Formula; Functional; Remark; Result
one Zr adatom at the A step of Ti(0001), the step with a square microfacet; r2SCAN+rVV10; this method missed its lab check on barriers; "hop barrier for an adatom attached at the step's foot, moving along the step 0.516 eV; E_a for step descent by hopping (initial state at the upper step edge) 1.407 eV; activation energy for step descent via the exchange mechanism, starting at the upper edge 0.644 eV"
one adsorbed iron atom at a step with a triangular microfacet (B type) on the (0001) surface of zinc; DFT-PBEsol; "the same calculation in r2SCAN+rVV10 missed its lab check on barriers; the adatom is metastable, as it's lower once it enters or rearranges the surface; it may sink or react before it hops"; hop barrier for an adatom attached at the step's foot, moving along the step 0.224 eV